First-principles data

OH-terminated amorphous SiO2 (4.1 OH nm⁻²), reaction O-H* + Ru(dmpd)2 → O-Ru(dmpd)* + Hdmpd (Ru(dmpd)2 = bis(2,4-dimethylpentadienyl)ruthenium) at a full inhibitor layer of bis(dimethylamino)dimethylsilane (bound by SiMe2(NMe2)2 + H* → SiC4H12N* + C2H7N; 2.1 per nm²), less one molecule per cell,, 1.45 nm² surface unit cell, gas-phase pressure of 10 Pa by transition-state theory on HSE06-D3(BJ)//r²SCAN+rVV10 (remark: not checked against measurements; one patch of a glass that a learned potential made; the reference layer relaxed to a lower form; the slab has a lower form; with estimated vibrations) => Arrhenius activation energy of the reaction from the adsorbed state (250 °C) 1.37 eV, log10 of the rate constant of the reaction from the adsorbed state in s⁻¹ (250 °C) 0.6, log10 of the reverse rate constant in s⁻¹ (250 °C) 5.2, Arrhenius activation energy of desorption of the gaseous product (250 °C) 1.14 eV, log10 of the rate constant of desorption of the gaseous product in s⁻¹ (250 °C) 8.7, log10 of the reaction probability per collision (250 °C) -11.1
OH-terminated amorphous HfO2 (6.7 OH nm⁻²), reaction [C5H7O2]* + Hf(OtBu)4 → OtBu* + [C5H7O2]Hf(OtBu)3* (Hf(OtBu)4 = tetrakis(tert-butoxo)hafnium) at a full inhibitor layer of acetylacetone (enol) (bound by Hacac + OH* → C5H7O2* + H2O; 3.3 per nm²), 1.19 nm² surface unit cell, gas-phase pressure of 10 Pa by transition-state theory on rev-vdW-DF2//r²SCAN+rVV10 (remark: not checked against measurements; a higher saddle may lie on the way; an unconfirmed saddle; crowded by its periodic images; one patch of a glass that a learned potential made; with estimated vibrations) => Arrhenius activation energy of the reaction from the adsorbed state (250 °C) 3.59 eV, log10 of the rate constant of the reaction from the adsorbed state in s⁻¹ (250 °C) -25.9
clean (110) surface of molybdenum, reaction MoO2Cl2 → MoOCl2* + O* at a full inhibitor layer of pivalic acid (bound by tBuCOOH → C5H9O* + O* + ½ H2; 2.6 per nm²), 1.54 nm² surface unit cell, gas-phase pressure of 10 Pa by transition-state theory on r²SCAN+rVV10 (remark: not checked against measurements; from a constrained structure, not a true saddle; the inhibitors move aside, over an unknown barrier; the rate leaves out the wait in a deeper state, so may be far too fast; the top may be a constrained point on the way into the layer; with estimated vibrations) => Arrhenius activation energy of the reaction from the adsorbed state (400 °C) 0.35 eV, log10 of the prefactor of the reaction from the adsorbed state in s⁻¹ (400 °C) 12.2, log10 of the rate constant of the reaction from the adsorbed state in s⁻¹ (400 °C) 9.6, log10 of the reverse rate constant in s⁻¹ (400 °C) -5.6, log10 of the reaction probability per collision (400 °C) -4.4
clean (110) surface of tungsten, reaction SiH2I2 → SiH2I* + I* at a full inhibitor layer of butanethiol (bound by BuSH → C4H9* + S* + ½ H2; 2.7 per nm²), 1.48 nm² surface unit cell, gas-phase pressure of 10 Pa by transition-state theory on optB88-vdW//r²SCAN+rVV10 (remark: not checked against measurements; from a constrained structure, not a true saddle; the inhibitors move aside, over an unknown barrier; the top may be a constrained point on the way into the layer; with estimated vibrations) => Arrhenius activation energy of the reaction from the adsorbed state (400 °C) 1.16 eV, log10 of the rate constant of the reaction from the adsorbed state in s⁻¹ (400 °C) 3.5, log10 of the reaction probability per collision (400 °C) -9.1
clean (0001) surface of ruthenium, reaction Ru(EtCp)2 → C14H17Ru* + H* (by C-H scission; Ru(EtCp)2 = bis(ethylcyclopentadienyl)ruthenium) at a full inhibitor layer of 2,2,6,6-tetramethyl-3,5-heptanedione (enol) (bound by Hthd → C11H19O2* + ½ H2; 1.9 per nm²), less one molecule per cell,, 1.57 nm² surface unit cell, gas-phase pressure of 10 Pa by transition-state theory on rev-vdW-DF2//r²SCAN+rVV10 (remark: not checked against measurements; the inhibitors move aside, over an unknown barrier; with estimated vibrations) => Arrhenius activation energy of the reaction from the adsorbed state (250 °C) 0.86 eV, log10 of the rate constant of the reaction from the adsorbed state in s⁻¹ (250 °C) 4.8, log10 of the reverse rate constant in s⁻¹ (250 °C) 6.7, log10 of the reaction probability per collision (250 °C) -1.7
a-Si3N4 surface bearing 4.3 NH2 groups and 4.3 NH groups per nm², reaction N-H* + RuCpEt(CO)2 → N-RuEt(CO)2* + CpH (RuCpEt(CO)2 = dicarbonyl(cyclopentadienyl)(ethyl)ruthenium) at a full inhibitor layer of acetylacetone (enol) (bound by Hacac + NH2* → C5H7O2* + NH3; 3.4 per nm²), less one molecule per cell,, 1.16 nm² surface unit cell, gas-phase pressure of 10 Pa by transition-state theory on rev-vdW-DF2//r²SCAN+rVV10 (remark: not checked against measurements; an unconfirmed saddle; its edge-sharing tetrahedra may be unusually reactive; one patch of a glass that a learned potential made; the slab has a lower form; with estimated vibrations) => Arrhenius activation energy of the reaction from the adsorbed state (250 °C) 2.54 eV, log10 of the rate constant of the reaction from the adsorbed state in s⁻¹ (250 °C) -12.1, log10 of the reverse rate constant in s⁻¹ (250 °C) 9.9, log10 of the reaction probability per collision (250 °C) -23.6
clean (111) surface of copper, reaction C2H3O2* + H2 → AcOH + H* at a full inhibitor layer of acetic acid (bound by AcOH → C2H3O2* + ½ H2; 6.7 per nm²), 1.48 nm² surface unit cell, gas-phase pressure of 10 Pa by transition-state theory on rev-vdW-DF2//r²SCAN+rVV10 (remark: r2SCAN+rVV10 missed its lab check on layers' densities and losses; a higher saddle may lie on the way; other bonds change too) => Arrhenius activation energy of the reaction from the adsorbed state (250 °C) 0.70 eV, log10 of the rate constant of the reaction from the adsorbed state in s⁻¹ (250 °C) 4.9, log10 of the reverse rate constant in s⁻¹ (250 °C) 8.0, log10 of the reaction probability per collision (250 °C) -10.0
OH-terminated amorphous Al2O3 (7.2 OH nm⁻²), reaction O-H* + WCl5 → O-WCl4* + HCl at a full inhibitor layer of acetic acid (bound by AcOH + OH* → C2H3O2* + H2O; 5.4 per nm²), 1.11 nm² surface unit cell, gas-phase pressure of 10 Pa by transition-state theory on optB88-vdW//r²SCAN+rVV10 (remark: not checked against measurements; a surface atom is drawn up, over an unknown barrier; an unconfirmed saddle; one patch of a glass that a learned potential made; other bonds change too; the reference layer relaxed to a lower form; the slab has a lower form; with estimated vibrations) => Arrhenius activation energy of the reaction from the adsorbed state (400 °C) 2.78 eV, log10 of the rate constant of the reaction from the adsorbed state in s⁻¹ (400 °C) -6.9, log10 of the reaction probability per collision (400 °C) -15.9